DFT results

According to MACE-MPA-0 (machine-learned potential), InSc3O6 (No. 148) has a volume of 12.3 Å³/atom.
At the PET-OMAD-S+D3(BJ) (machine-learned potential) level, BiNbC2 (No. 186) (P = 2 GPa) shows a volume of 17.0 Å³/atom.
According to PBE, RuCuAg (No. 107) (+1% (110) biaxial strain) has a density of states within about 0.2 eV of the Fermi level of 0.885 states/eV per atom and a mean Fermi velocity of 3.955 10⁵ m/s.
At the LAK level, Ni2H (No. 166) (remark: doubtful) shows a volume of 8.1 Å³/atom.
According to PBE, Ta2ZrN3 (P-62m) (on the lattice of Ta2NbN3) (remark: without LO-TO splitting) has a top optical phonon of 740 cm-1.
According to SevenNet-0 (machine-learned potential), TlIn3N4 (No. 156) (remark: without LO-TO splitting) has a top optical phonon of 528 cm-1.
At the MACE-MPA-0+D3(BJ) (machine-learned potential) level, ScY2AlO6 (P-6m2) (on the lattice of ScIn2AlO6) shows a shear modulus (Hill average) of 74.67 GPa, a Young's modulus (Hill average) of 199.8 GPa, an elastic constant C11 of 307.1 GPa, an elastic constant C12 of 195.8 GPa, an elastic constant C13 of 141.3 GPa and an elastic constant C33 of 286.6 GPa.
According to PBEsol, InGaSe2 (No. 187) has a mean electron mass of 0.08 m_e.
At the PBEsol level, Ni2GeSi (No. 11) (under uniaxial strain of -2.4% in the [100] direction) shows a volume of 12.4 Å³/atom.
At the r2SCAN level, InGaN2 (No. 156) (constrained to the InScN2 lattice) shows a mean distance to the nearest neighbour of 2.057 Å and a mean distance from the Ga site to its 4 nearest neighbours of 2.088 Å.
According to EAM (force field), AgAl3 (Pm-3m) has a shear modulus (Hill average) of 27.50 GPa, a Young's modulus (Hill average) of 75.33 GPa, an elastic constant C11 of 123.9 GPa, an elastic constant C12 of 82.30 GPa, an elastic constant C44 of 33.16 GPa and a Poisson's ratio (Hill average) of 0.369.
According to PBE, IrNi7Si8 (No. 8) (P = 2 GPa) has a density of states within about 0.4 eV of the Fermi level of 0.263 states/eV per atom.
According to r2SCAN, Sc4O4TeSe (No. 65) has an energy of formation of -3.10 eV/atom.
According to MACE-MPA-0 (machine-learned potential), In3Ga2Sb5 (No. 160) has a volume of 33.6 Å³/atom.
According to LDA, PbSnSSe (No. 25) (-4.5% [001] uniaxial strain, lateral dimensions fixed) has an energy relative to the unstrained cell of 13.96 meV/atom and a uniaxial stress, positive in tension of -4.168 GPa.
At the PBE level, NaAg4Cl5 (No. 12) (constrained to the NaAg4Br5 lattice) shows a mean electron mass of 0.33 m_e.